Computed values

Within SOGGA, mercury substituting for zinc (HgZn) in Ti5ZnGa2 (space group C2/m, monoclinic) (1 out of 4) (remark: doubtful: it includes the strain energy of another functional's geometry) is found to have an energy of substitution of -0.04 eV.

Cobalt substituting for manganese (CoMn) in Cs2MnF5 (space group P4/mmm, tetragonal) (1 out of 4) was studied in DFT-HSE06 (remark: not the ground state; doubtful), where its computed largest energy gap near the Fermi level equals 1.319 eV.

TiMnGaC (space group P-6m2, hexagonal) was studied in DFT-r2SCAN (remark: doubtful), where its spin polarization near the Fermi level equals 8.13 %.

Rhenium substituting for niobium (ReNb) (12-fold site) in Nb5Te4 (space group I4/m, tetragonal) (1 out of 25) was studied in DFT-PBEsol, where its N(E) within ~0.4 eV of EF equals 0.583 states/eV per atom.

Ba2Au3Ga4Ge (space group P-4m2) was studied in DFT-r2SCAN, where its cell length a equals 4.649 Å and its unit-cell parameter c equals 10.54 Å.

Within OFR2, vanadium substituting for titanium in ScTiSi (space group P4/nmm, tetragonal) (1 out of 8) is found to have a N(E) within ~0.4 eV of EF of 0.844 states/eV per atom.

P substituting for O (site 1 of 3) in InWO4F (space group C2/m) (1 in 16) was studied in DFT-r2SCAN, where its net spin magnetization integrated over the cell equals 1 μ_B and its largest on-site spin moment equals 0.464 μ_B.

Within BEEF-vdW, Sn2Pb3HgSe6 (space group C2/m, monoclinic) is found to have a N(E) within ~0.4 eV of EF of 0.159 states/eV per atom.

the (11-20) Co2Ag2Cu surface (space group R3m, rhombohedral) (6.6 Å thin film) was studied in DFT-r2SCAN, where its net spin moment equals 0.78 μB per atom.

NbFeNi2 (space group I4/mmm, tetragonal) was studied in DFT-r2SCAN, where its N(E) within ~0.2 eV of EF equals 0.603 states/eV per atom, its mean Fermi velocity ⟨vF⟩ equals 3.525 10⁵ m/s, its spin polarization near the Fermi level equals -49.55 % and its largest on-site spin moment equals 2.350 μ_B.

Rhenium substituting for iron (ReFe) in Heusler FeCo2Ge (space group Fm-3m, cubic) (1 out of 8) was studied in DFT-PBEsol, where its cell length a equals 5.675 Å, its ⟨dNN⟩ (dopant site, 8-fold coordination) equals 2.513 Å and its relative change in volume per atom equals 1.300 %.

Within BEEF-vdW, MgMnSi (space group P4/nmm, tetragonal) is found to have a computed VBM–CBM gap of 0.00 eV.

Within AM05, a neutral indium-on-gallium antisite (InGa) in In3GaP2Sb2 (space group R3m, rhombohedral) (supercell size: 32 atoms, reference: pure elements) (remark: doubtful: it includes the strain energy of another functional's geometry) is found to have a formation energy of 0.35 eV.

Molybdenum substituting for hafnium (MoHf) (site 2 of 2) in Hf2Zr2WC5 (space group R3m, rhombohedral) (1 out of 6) was studied in optB86b-vdW (remark: doubtful: it includes the strain energy of another functional's geometry), where its energy of substitution equals 2.04 eV.

Na substituting for Mg in Mg2Si2PAs3 (space group C2) (1 in 8) was studied in DFT-HSE06, where its computed largest energy gap near the Fermi level equals 0.867 eV, its computed energy separation between the highest filled and lowest empty states equals 0.678 eV, its net spin magnetization integrated over the cell equals 1 μ_B and its largest on-site spin moment equals 0.252 μ_B.

Within DFT-r2SCAN, a neutral zirconium vacancy defect (VZr) (next to 8 In, 1 Mg and 3 Zr) in MgZr5In6 (space group P-1, triclinic) (supercell size: 24 atoms, reference: pure elements) is found to have a formation energy of 1.20 eV.

the (010) CuFe2S3 surface (space group Pnma, orthorhombic) (4.8 Å thin film) was studied in DFT-r2SCAN, where its workfunction equals 5.18 eV.

Within PET-MAD-S 1.6 (machine-learned potential), RuPt3 (space group P4/mmm, tetragonal) is found to have a mean atomic volume of 14.8 A^3/atom.

Within DFT-PBEsol, tin(IV) sulfide (space group Fd-3m, cubic) is found to have a mean atomic volume of 23.1 A^3/atom.

Within rev-vdW-DF2, magnesium aluminum oxide (space group Cmcm, orthorhombic) is found to have a computed largest energy gap near the Fermi level of 5.366 eV and a computed energy separation between the highest filled and lowest empty states of 5.366 eV.

VCrRu2 (space group P4/mmm) was studied in DFT-PBEsol, where its mass per unit volume equals 9.750 g/cc, its avg. NN distance rNN equals 2.565 Å, its mean separation ⟨d⟩ between vanadium and its 8 closest neighbors equals 2.565 Å and its mean separation ⟨d⟩ between chromium and its 8 closest neighbors equals 2.565 Å.

the (100) ScAsS surface (space group P4/nmm, tetragonal) (9.1 Å thin film) was studied in DFT-HSE06 (remark: doubtful), where its workfunction equals 5.16 eV.

Within DFT-r2SCAN, niobium substituting for magnesium (NbMg) (3-fold site) in hexagonal magnesium boron nitride (1 out of 24) (remark: doubtful: the moment doesn't fit the electron count, so bands are partly filled on this k-mesh) is found to have a computed largest energy gap near the Fermi level of 1.366 eV and a computed energy separation between the highest filled and lowest empty states of 0.000 eV.

Tantalum substituting for titanium (TaTi) in TiPtCu4 (space group F-43m, cubic) (1 out of 4) was studied in DFT-PBEsol, where its energy of substitution equals 0.52 eV.

the (100) TiAl2 surface (space group Pmmn, orthorhombic) (4.6 Å thin film) was studied in DFT (LDA), where its computed VBM–CBM gap equals 0.00 eV.

The (001) surface of MoSi2O6 (space group C2/c) (4.9 Å film) was studied in PBEsol+DMFT, where its computed VBM–CBM gap equals 0.67 eV.

Within r2SCAN-L, KLi2AcBi2 (space group P-3m1, trigonal) is found to have an orientationally averaged effective hole mass (harmonic average) of 0.237 m_e.

The (11-20) surface of InGa3AsSb3 (space group R3m) (8.6 Å film) was studied in DFT-r2SCAN, where its computed Eg^dir equals 1.137 eV.

Cd3Y3PtCu2 (space group P-62m, hexagonal) was studied in MS-B86bl, where its mean atomic volume equals 21.4 A^3/atom.

the (10-10) InBiO2 surface (space group P63/mmc, hexagonal) (8.7 Å thin film) was studied in PET-OMat-S (machine-learned potential), where its specific surface energy equals 0.52 J/m².

Within optPBE-vdW, boron substituting for nitrogen (BN) (site 1 of 6) in HfTi7Al2N6 (space group P3m1, trigonal) (dopant: B, 16.7%) is found to have a computed energy separation between the highest filled and lowest empty states of 0.000 eV.

The neutral aluminum self-interstitial (Al(i)) in Ca4Al3Si (space group Pmm2, orthorhombic) (supercell size: 32 atoms, reference: pure elements) was studied in DFT-PBEsol, where its formation energy equals 0.65 eV.